First-principles data

Q: What does LAK with a full core hole on r²SCAN geometries give for an O atom (of a hydroxyl; neighbours Ga at 1.98 Å (which has 5 O), In at 2.32 Å (5 O), In at 2.34 Å (5 O); H at 0.986 Å; 0.99 Å from the defect) at interstitial H (charge +1; as a hydroxyl; nearest metals Ga at 2.4 Å, In at 2.7 Å, In at 2.8 Å, Ga at 2.9 Å and Zn at 3.0 Å) in amorphous In-Ga-Zn-O (In:Ga:Zn = 2:1:1) (smeared by 1 eV, energy axis anchored to the peak position measured for ZnO) (remark: such values missed their lab check; a learned potential made the glass)?
A: The O K-edge XANES onset energy at σ = 0.25 Mb is 533.55 eV, the O K-edge absorption centroid position in the 528–548 eV window is 539.50 eV, the O K-edge XAS peak position (1st of 3 peaks) is 536.6 eV, the position of the 2nd of 3 oxygen K-edge absorption peaks is 540.2 eV and the O K-edge photoabsorption peak location (no. 3 of 3) is 546.6 eV.

Task: estimate the r²SCAN with half a core hole result for the mean spectrum of 8 random O atoms in low-density a-InGaZnO4 (ρ = 4.75 g/cm³) (quenched sample no. 7, free of defects, convolved with a 1 eV broadening function, energies calibrated on the observed peak of ZnO) (remark: such values missed their lab check; a learned potential made the glass).
Answer: O K-edge XANES onset energy at σ = 0.25 Mb 531.81 eV, O K-edge absorption centroid position in the 528–548 eV window 538.97 eV and O K-edge XAS peak position (only peak) 535.5 eV

Q: What does r²SCAN with half a core hole give for an O atom (neighbours Ga at 1.88 Å (which has 5 O), Zn at 1.95 Å (4 O), Zn at 2.00 Å (4 O), In at 2.42 Å (6 O)) in amorphous In-Ga-Zn-O (In:Ga:Zn = 1:4:1) (quenched sample no. 3, free of defects, convolved with a 1 eV broadening function, energies calibrated on the observed peak of ZnO) (remark: such values missed their lab check; a learned potential made the glass)?
A: The O K-edge XANES onset energy at σ = 0.25 Mb is 531.83 eV, the O K-edge absorption centroid position in the 528–548 eV window is 539.15 eV, the O K-edge XAS peak position (1st of 4 peaks) is 535.5 eV, the position of the 2nd of 4 oxygen K-edge absorption peaks is 538.6 eV, the O K-edge photoabsorption peak location (no. 3 of 4) is 541.1 eV and the 4th peak energy in O K-XANES (of 4 peaks) is 543.4 eV.

Q: What does LAK with a full core hole on r²SCAN geometries give for an O atom (neighbours Zn at 2.00 Å (which has 5 O), Zn at 2.02 Å (5 O), Zn at 2.06 Å (4 O), Zn at 2.17 Å (5 O), In at 2.17 Å (6 O)) in amorphous In-Zn oxide (In:Zn = 1:5) (defect-free, quenched sample 3, 1 eV broadening, energy scale calibrated to ZnO's measured peak) (remark: such values missed their lab check; a learned potential made the glass)?
A: The O K-edge XANES onset energy at σ = 0.25 Mb is 532.01 eV, the O K-edge absorption centroid position in the 528–548 eV window is 538.82 eV, the O K-edge XAS peak position (1st of 2 peaks) is 533.9 eV and the position of the 2nd of 2 oxygen K-edge absorption peaks is 539.3 eV.

Task: estimate the LAK with a full core hole on r²SCAN geometries result for an O atom (neighbours Ga at 1.86 Å (which has 4 O), In at 2.07 Å (6 O), In at 2.09 Å (6 O); 2.92 Å from the defect) at an O vacancy (charge +2; the missing O was bonded to 4 In; nearest metals In at 2.5 Å, In at 2.6 Å, In at 2.7 Å, In at 2.8 Å and Ga at 2.9 Å) in amorphous In-Ga oxide (In:Ga = 3:1) (1 eV broadening, energy scale calibrated to ZnO's measured peak) (remark: such values missed their lab check; a learned potential made the glass).
Answer: O K-edge XANES onset energy at σ = 0.25 Mb 531.87 eV, O K-edge absorption centroid position in the 528–548 eV window 538.74 eV, O K-edge XAS peak position (1st of 2 peaks) 533.9 eV and position of the 2nd of 2 oxygen K-edge absorption peaks 539.3 eV

Q: What does r²SCAN with half a core hole give for an O atom (neighbours Zn at 1.89 Å (which has 4 O), Zn at 1.94 Å (4 O), Zn at 1.95 Å (4 O)) in amorphous In-Ga-Zn-O (In:Ga:Zn = 1:1:4) (quenched sample no. 6, free of defects, convolved with a 1 eV broadening function, energies calibrated on the observed peak of ZnO) (remark: such values missed their lab check; a learned potential made the glass)?
A: The O K-edge XANES onset energy at σ = 0.25 Mb is 531.66 eV, the O K-edge absorption centroid position in the 528–548 eV window is 538.80 eV, the O K-edge XAS peak position (1st of 4 peaks) is 534.3 eV, the position of the 2nd of 4 oxygen K-edge absorption peaks is 536.0 eV, the O K-edge photoabsorption peak location (no. 3 of 4) is 540.8 eV and the 4th peak energy in O K-XANES (of 4 peaks) is 546.5 eV.

Q: What does r²SCAN with a full core hole give for the O atom (of those within 4 Å) whose 1s level changes most at an O vacancy (charge +2) in amorphous In-Ga-Zn-O (In:Ga:Zn = 3:2:1) (remark: such values missed their lab check; a learned potential made the glass; some sites aren't minima in HSE06; some sites include a lasting rearrangement of the glass)?
A: The O K-edge XAS onset energy averaged over the 3 sites coordinated by 3 In (at a cross section of 0.25 Mb, broadened by 1 eV, aligned to the experimental ZnO peak) is 530.83 eV, the photon energy at which the O K-edge cross-section first reaches 0.25 Mb, averaged over the 4 sites bonded to 3 In and 1 Ga (1 eV broadening, calibrated to the measured ZnO peak) is 531.92 eV, the O K-edge XAS onset energy averaged over the 3 sites coordinated by 4 In (at a cross section of 0.25 Mb, broadened by 1 eV, aligned to the experimental ZnO peak) is 531.14 eV, the photon energy at which the O K-edge cross-section first reaches 0.25 Mb, averaged over the 3 sites bonded to 1 In and 2 Ga (1 eV broadening, calibrated to the measured ZnO peak) is 532.40 eV, the photon energy at which the O K-edge absorption cross-section rises to 0.25 Mb (mean of the 5 sites where the absorber is bonded to 1 In, 1 Ga and 1 Zn, 1 eV broadening, calibrated on the experimental ZnO peak) is 531.90 eV and the photon energy at which the O K-edge absorption cross-section rises to 0.25 Mb (mean of the 3 sites where the absorber is bonded to 1 In, 1 Ga and 2 Zn, 1 eV broadening, calibrated on the experimental ZnO peak) is 532.06 eV.

Task: estimate the LAK with a full core hole on r²SCAN geometries result for an O atom (neighbours Ga at 1.88 Å (which has 4 O), Zn at 2.01 Å (4 O), Zn at 2.06 Å (4 O), Zn at 2.17 Å (4 O)) in a-GaZnO (Ga:Zn = 1:5) (quenched sample no. 1, free of defects, convolved with a 1 eV broadening function, energies calibrated on the observed peak of ZnO) (remark: such values missed their lab check; a learned potential made the glass).
Answer: O K-edge XANES onset energy at σ = 0.25 Mb 532.22 eV, O K-edge absorption centroid position in the 528–548 eV window 538.39 eV, O K-edge XAS peak position (1st of 2 peaks) 534.2 eV and position of the 2nd of 2 oxygen K-edge absorption peaks 537.4 eV

Q: What does LAK with a full core hole on r²SCAN geometries give for an O atom (neighbours Zn at 1.91 Å (which has 4 O), Zn at 1.92 Å (4 O), Zn at 1.98 Å (4 O), Zn at 2.07 Å (4 O)) in amorphous In-Ga-Zn oxide (In:Ga:Zn = 2:1:3) (defect-free, quenched sample 4, 1 eV broadening, energy scale calibrated to ZnO's measured peak) (remark: such values missed their lab check; a learned potential made the glass)?
A: The O K-edge XANES onset energy at σ = 0.25 Mb is 531.88 eV, the O K-edge absorption centroid position in the 528–548 eV window is 538.65 eV, the O K-edge XAS peak position (1st of 2 peaks) is 534.9 eV and the position of the 2nd of 2 oxygen K-edge absorption peaks is 536.9 eV.

Q: What does r²SCAN with half a core hole give for an O atom (neighbours Ga at 1.80 Å (which has 4 O), Ga at 1.89 Å (5 O), Ga at 1.97 Å (5 O)) in amorphous In-Ga-Zn-O (In:Ga:Zn = 1:2:1) (quenched sample no. 8, free of defects, convolved with a 1 eV broadening function, energies calibrated on the observed peak of ZnO) (remark: such values missed their lab check; a learned potential made the glass)?
A: The O K-edge XANES onset energy at σ = 0.25 Mb is 532.77 eV, the O K-edge absorption centroid position in the 528–548 eV window is 539.62 eV, the O K-edge XAS peak position (1st of 3 peaks) is 536.1 eV, the position of the 2nd of 3 oxygen K-edge absorption peaks is 541.1 eV and the O K-edge photoabsorption peak location (no. 3 of 3) is 544.0 eV.

Task: estimate the r²SCAN with half a core hole result for an O atom (neighbours In at 2.07 Å (which has 5 O), In at 2.12 Å (6 O), In at 2.15 Å (6 O); 2.21 Å from the defect) at an O vacancy (charge +2; the missing O was bonded to 3 In; nearest metals In at 2.0 Å, In at 2.1 Å, In at 2.2 Å, In at 3.4 Å and In at 3.6 Å) in In2O3 in the amorphous phase (smeared by 1 eV, energy axis anchored to the peak position measured for ZnO) (remark: such values missed their lab check; a learned potential made the glass).
Answer: O K-edge XANES onset energy at σ = 0.25 Mb 531.30 eV, O K-edge absorption centroid position in the 528–548 eV window 537.93 eV, O K-edge XAS peak position (1st of 2 peaks) 533.8 eV and position of the 2nd of 2 oxygen K-edge absorption peaks 536.4 eV

Task: estimate the r²SCAN with half a core hole result for an O atom (neighbours Ga at 1.83 Å (which has 4 O), Ga at 1.84 Å (4 O), Zn at 2.35 Å (5 O), In at 2.37 Å (6 O)) in amorphous In-Ga-Zn-O (In:Ga:Zn = 2:3:1) (quenched sample no. 1, free of defects, convolved with a 1 eV broadening function, energies calibrated on the observed peak of ZnO) (remark: such values missed their lab check; a learned potential made the glass).
Answer: O K-edge XANES onset energy at σ = 0.25 Mb 532.81 eV, O K-edge absorption centroid position in the 528–548 eV window 538.99 eV, O K-edge XAS peak position (1st of 4 peaks) 535.0 eV, position of the 2nd of 4 oxygen K-edge absorption peaks 538.1 eV, O K-edge photoabsorption peak location (no. 3 of 4) 540.1 eV and 4th peak energy in O K-XANES (of 4 peaks) 547.4 eV

Q: What does LAK with a full core hole on r²SCAN geometries give for an O atom (neighbours Ga at 1.82 Å (which has 4 O), Ga at 1.85 Å (4 O), Zn at 2.05 Å (5 O)) in a-GaZnO (Ga:Zn = 5:1) (quenched sample no. 2, free of defects, convolved with a 1 eV broadening function, energies calibrated on the observed peak of ZnO) (remark: such values missed their lab check; a learned potential made the glass)?
A: The O K-edge XANES onset energy at σ = 0.25 Mb is 532.61 eV, the O K-edge absorption centroid position in the 528–548 eV window is 538.45 eV, the O K-edge XAS peak position (1st of 2 peaks) is 536.6 eV and the position of the 2nd of 2 oxygen K-edge absorption peaks is 543.9 eV.

Q: What does r²SCAN with half a core hole give for an O atom (neighbours Ga at 1.91 Å (which has 4 O), Ga at 1.97 Å (5 O), In at 2.23 Å (5 O), In at 2.26 Å (5 O); 2.9 Å from the defect) at an O vacancy (charge +2; the missing O was bonded to 2 In and 1 Ga; nearest metals Ga at 1.8 Å, In at 2.5 Å, In at 2.6 Å, In at 2.9 Å and In at 3.4 Å) in a-InGaO (In:Ga = 2:1) (smeared by 1 eV, energy axis anchored to the peak position measured for ZnO) (remark: such values missed their lab check; a learned potential made the glass; includes a lasting rearrangement of the glass)?
A: The O K-edge XANES onset energy at σ = 0.25 Mb is 532.26 eV, the O K-edge absorption centroid position in the 528–548 eV window is 539.10 eV, the O K-edge XAS peak position (1st of 4 peaks) is 534.9 eV, the position of the 2nd of 4 oxygen K-edge absorption peaks is 538.3 eV, the O K-edge photoabsorption peak location (no. 3 of 4) is 540.8 eV and the 4th peak energy in O K-XANES (of 4 peaks) is 543.5 eV.

Task: estimate the LAK with a full core hole on r²SCAN geometries result for an O atom (of a hydroxyl; neighbours In at 2.09 Å (which has 5 O), In at 2.17 Å (6 O); H at 0.980 Å; 0.98 Å from the defect) at interstitial H (charge +1; as a hydroxyl; nearest metals Zn at 2.3 Å, In at 2.6 Å, In at 2.8 Å, In at 2.9 Å and Zn at 3.2 Å) in a-InZnO (In:Zn = 1:2) (smeared by 1 eV, energy axis anchored to the peak position measured for ZnO) (remark: such values missed their lab check; a learned potential made the glass).
Answer: O K-edge XANES onset energy at σ = 0.25 Mb 533.25 eV, O K-edge absorption centroid position in the 528–548 eV window 539.07 eV, O K-edge XAS peak position (1st of 2 peaks) 536.3 eV and position of the 2nd of 2 oxygen K-edge absorption peaks 538.9 eV

Task: estimate the LAK with a full core hole on r²SCAN geometries result for an O atom (neighbours Zn at 1.93 Å (which has 4 O), Zn at 2.04 Å (4 O), In at 2.21 Å (5 O), In at 2.47 Å (6 O); 2.46 Å from the defect) at an O vacancy (charge 0; the missing O was bonded to 2 In and 2 Zn; nearest metals Zn at 1.7 Å, In at 1.8 Å, In at 2.1 Å, Zn at 2.3 Å and Zn at 3.0 Å) in a-InZnO (In:Zn = 1:1) (smeared by 1 eV, energy axis anchored to the peak position measured for ZnO) (remark: such values missed their lab check; a learned potential made the glass).
Answer: O K-edge XANES onset energy at σ = 0.25 Mb 531.54 eV, O K-edge absorption centroid position in the 528–548 eV window 537.93 eV, O K-edge XAS peak position (1st of 2 peaks) 533.0 eV and position of the 2nd of 2 oxygen K-edge absorption peaks 537.9 eV

Task: estimate the r²SCAN with a full core hole result for an O atom (of a hydroxyl; neighbours Zn at 2.01 Å (which has 4 O), Zn at 2.01 Å (5 O), Zn at 2.04 Å (4 O); H at 0.971 Å; 0.97 Å from the defect) at interstitial H (charge +1; as a hydroxyl; nearest metals Zn at 2.2 Å, Zn at 2.3 Å, Zn at 2.5 Å, Zn at 2.7 Å and Zn at 2.7 Å) in amorphous In-Zn oxide (In:Zn = 1:3) (1 eV broadening, energy scale calibrated to ZnO's measured peak) (remark: such values missed their lab check; a learned potential made the glass).
Answer: O K-edge XANES onset energy at σ = 0.25 Mb 533.74 eV, O K-edge absorption centroid position in the 528–548 eV window 539.68 eV, O K-edge XAS peak position (1st of 2 peaks) 535.9 eV and position of the 2nd of 2 oxygen K-edge absorption peaks 545.5 eV

Task: estimate the r²SCAN with half a core hole result for an O atom (neighbours Zn at 1.88 Å (which has 4 O), Zn at 2.04 Å (4 O), In at 2.12 Å (6 O), Zn at 2.14 Å (5 O)) in amorphous In-Ga-Zn-O (In:Ga:Zn = 1:1:2) (quenched sample no. 6, free of defects, convolved with a 1 eV broadening function, energies calibrated on the observed peak of ZnO) (remark: such values missed their lab check; a learned potential made the glass).
Answer: O K-edge XANES onset energy at σ = 0.25 Mb 531.81 eV, O K-edge absorption centroid position in the 528–548 eV window 538.64 eV, O K-edge XAS peak position (1st of 3 peaks) 534.3 eV, position of the 2nd of 3 oxygen K-edge absorption peaks 537.8 eV and O K-edge photoabsorption peak location (no. 3 of 3) 544.4 eV

Q: What does r²SCAN with half a core hole give for an O atom (neighbours Ga at 1.84 Å (which has 4 O), Ga at 1.89 Å (3 O), Zn at 2.05 Å (4 O); 2.44 Å from the defect) at an O vacancy (charge 0; the missing O was bonded to 2 Ga and 1 Zn; nearest metals Ga at 1.4 Å, Ga at 1.7 Å, Zn at 2.1 Å, Ga at 3.5 Å and Ga at 3.8 Å) in a-GaZnO (Ga:Zn = 2:1) (smeared by 1 eV, energy axis anchored to the peak position measured for ZnO) (remark: such values missed their lab check; a learned potential made the glass)?
A: The O K-edge XANES onset energy at σ = 0.25 Mb is 531.94 eV, the O K-edge absorption centroid position in the 528–548 eV window is 539.02 eV, the O K-edge XAS peak position (1st of 4 peaks) is 533.5 eV, the position of the 2nd of 4 oxygen K-edge absorption peaks is 537.2 eV, the O K-edge photoabsorption peak location (no. 3 of 4) is 539.1 eV and the 4th peak energy in O K-XANES (of 4 peaks) is 543.1 eV.

Task: estimate the LAK with a full core hole on r²SCAN geometries result for an O atom (of a hydroxyl; neighbours Zn at 2.03 Å (which has 4 O), In at 2.22 Å (5 O), Ga at 2.27 Å (5 O); H at 0.975 Å; 0.98 Å from the defect) at interstitial H (charge +1; as a hydroxyl; nearest metals Zn at 2.2 Å, Zn at 2.4 Å, In at 2.6 Å, Zn at 2.6 Å and Ga at 2.9 Å) in amorphous In-Ga-Zn oxide (In:Ga:Zn = 1:3:2) (1 eV broadening, energy scale calibrated to ZnO's measured peak) (remark: such values missed their lab check; a learned potential made the glass).
Answer: O K-edge XANES onset energy at σ = 0.25 Mb 533.33 eV, O K-edge absorption centroid position in the 528–548 eV window 539.44 eV, O K-edge XAS peak position (1st of 2 peaks) 534.8 eV and position of the 2nd of 2 oxygen K-edge absorption peaks 538.8 eV

Task: estimate the LAK with a full core hole on r²SCAN geometries result for an O atom (neighbours Zn at 1.97 Å (which has 4 O), In at 2.10 Å (5 O), Zn at 2.10 Å (4 O), In at 2.33 Å (6 O); 1.61 Å from the defect) at an O vacancy (charge +2; the missing O was bonded to 1 In and 2 Zn; nearest metals Zn at 2.0 Å, Zn at 2.1 Å, In at 2.3 Å, Zn at 3.2 Å and In at 3.6 Å) in a-InZnO (In:Zn = 5:1) (smeared by 1 eV, energy axis anchored to the peak position measured for ZnO) (remark: such values missed their lab check; a learned potential made the glass).
Answer: O K-edge XANES onset energy at σ = 0.25 Mb 531.22 eV, O K-edge absorption centroid position in the 528–548 eV window 538.31 eV, O K-edge XAS peak position (1st of 3 peaks) 532.9 eV, position of the 2nd of 3 oxygen K-edge absorption peaks 534.9 eV and O K-edge photoabsorption peak location (no. 3 of 3) 541.4 eV

Q: What does r²SCAN with half a core hole give for an O atom (of a hydroxyl; neighbours Ga at 1.92 Å (which has 5 O), Ga at 2.04 Å (5 O); H at 0.973 Å; 0.97 Å from the defect) at interstitial H (charge +1; as a hydroxyl; nearest metals Ga at 2.4 Å, Ga at 2.4 Å, Ga at 2.7 Å, Ga at 2.8 Å and Ga at 3.0 Å) in a-InGaO (In:Ga = 1:2) (smeared by 1 eV, energy axis anchored to the peak position measured for ZnO) (remark: such values missed their lab check; a learned potential made the glass; includes a lasting rearrangement of the glass)?
A: The O K-edge XANES onset energy at σ = 0.25 Mb is 534.33 eV, the O K-edge absorption centroid position in the 528–548 eV window is 540.50 eV, the O K-edge XAS peak position (1st of 3 peaks) is 538.5 eV, the position of the 2nd of 3 oxygen K-edge absorption peaks is 540.6 eV and the O K-edge photoabsorption peak location (no. 3 of 3) is 547.0 eV.

Q: What does r²SCAN with half a core hole give for an O atom (neighbours Zn at 1.90 Å (which has 4 O), Zn at 1.92 Å (4 O), Zn at 1.93 Å (4 O)) in a-GaZnO (Ga:Zn = 1:2) (quenched sample no. 7, free of defects, convolved with a 1 eV broadening function, energies calibrated on the observed peak of ZnO) (remark: such values missed their lab check; a learned potential made the glass)?
A: The O K-edge XANES onset energy at σ = 0.25 Mb is 531.27 eV, the O K-edge absorption centroid position in the 528–548 eV window is 538.64 eV, the O K-edge XAS peak position (1st of 2 peaks) is 536.6 eV and the position of the 2nd of 2 oxygen K-edge absorption peaks is 541.2 eV.

Q: What does LAK with a full core hole on r²SCAN geometries give for an O atom (neighbours Ga at 1.88 Å (which has 4 O), Ga at 1.89 Å (4 O), Zn at 1.92 Å (4 O)) in a-GaZnO (Ga:Zn = 1:1) (quenched sample no. 6, free of defects, convolved with a 1 eV broadening function, energies calibrated on the observed peak of ZnO) (remark: such values missed their lab check; a learned potential made the glass)?
A: The O K-edge XANES onset energy at σ = 0.25 Mb is 532.74 eV, the O K-edge absorption centroid position in the 528–548 eV window is 538.78 eV, the O K-edge XAS peak position (1st of 3 peaks) is 534.4 eV, the position of the 2nd of 3 oxygen K-edge absorption peaks is 537.5 eV and the O K-edge photoabsorption peak location (no. 3 of 3) is 540.9 eV.

Task: estimate the LAK with a full core hole on r²SCAN geometries result for an O atom (neighbours Zn at 1.98 Å (which has 4 O), In at 2.10 Å (6 O), Zn at 2.11 Å (5 O), In at 2.15 Å (7 O)) in a-InZnO (In:Zn = 2:1) (quenched sample no. 4, free of defects, convolved with a 1 eV broadening function, energies calibrated on the observed peak of ZnO) (remark: such values missed their lab check; a learned potential made the glass).
Answer: O K-edge XANES onset energy at σ = 0.25 Mb 531.76 eV, O K-edge absorption centroid position in the 528–548 eV window 538.80 eV, O K-edge XAS peak position (1st of 3 peaks) 533.7 eV, position of the 2nd of 3 oxygen K-edge absorption peaks 537.8 eV and O K-edge photoabsorption peak location (no. 3 of 3) 544.0 eV

Task: estimate the r²SCAN with a full core hole result for an O atom (neighbours Ga at 1.83 Å (which has 4 O), Ga at 2.01 Å (5 O), Ga at 2.10 Å (5 O); 2.22 Å from the defect) at an O vacancy (charge +2; the missing O was bonded to 3 Ga; nearest metals Ga at 1.8 Å, Ga at 2.5 Å, Ga at 2.5 Å, Ga at 2.5 Å and Ga at 3.1 Å) in Ga2O3 in the amorphous phase (smeared by 1 eV, energy axis anchored to the peak position measured for ZnO) (remark: such values missed their lab check; a learned potential made the glass; includes a lasting rearrangement of the glass).
Answer: O K-edge XANES onset energy at σ = 0.25 Mb 532.16 eV, O K-edge absorption centroid position in the 528–548 eV window 538.32 eV, O K-edge XAS peak position (1st of 4 peaks) 533.9 eV, position of the 2nd of 4 oxygen K-edge absorption peaks 538.2 eV, O K-edge photoabsorption peak location (no. 3 of 4) 540.4 eV and 4th peak energy in O K-XANES (of 4 peaks) 543.9 eV

Q: What does r²SCAN with half a core hole give for an O atom (neighbours In at 2.01 Å (which has 5 O), In at 2.08 Å (6 O); 3.85 Å from the defect) at an O vacancy (charge +2; the missing O was bonded to 2 In and 1 Ga; nearest metals Ga at 1.3 Å, In at 2.4 Å, In at 2.5 Å, Zn at 2.9 Å and In at 3.3 Å) in amorphous In-Ga-Zn-O (In:Ga:Zn = 10:1:1) (smeared by 1 eV, energy axis anchored to the peak position measured for ZnO) (remark: such values missed their lab check; a learned potential made the glass; includes a lasting rearrangement of the glass)?
A: The O K-edge XANES onset energy at σ = 0.25 Mb is 530.20 eV, the O K-edge absorption centroid position in the 528–548 eV window is 538.11 eV, the O K-edge XAS peak position (1st of 4 peaks) is 532.8 eV, the position of the 2nd of 4 oxygen K-edge absorption peaks is 534.7 eV, the O K-edge photoabsorption peak location (no. 3 of 4) is 541.1 eV and the 4th peak energy in O K-XANES (of 4 peaks) is 544.7 eV.